Simulation summary

compound & case & functional & remark & result \\
\hline
gaseous HfCp(OH)2 & name: (cyclopentadienyl)dihydroxohafnium & CCSD(T)//ωB97X-D3(BJ) & not checked against measurements & vertical IP 5.94 eV; adiabatic ionization energy 5.89 eV; electron affinity E(optimized neutral) − E(optimized anion) 0.25 eV; E(neutral) − E(anion) at the anion's equilibrium geometry 0.76 eV \\
gaseous NbCl5(SMe2) & name: pentachloro(dimethyl sulfide)niobium & PBE0-D3(BJ)//ωB97X-D3(BJ) & not checked against measurements & vertical IP 9.67 eV; vertical electron affinity EA_v 2.50 eV; electron affinity E(optimized neutral) − E(optimized anion) 2.89 eV; E(neutral) − E(anion) at the anion's equilibrium geometry 3.12 eV \\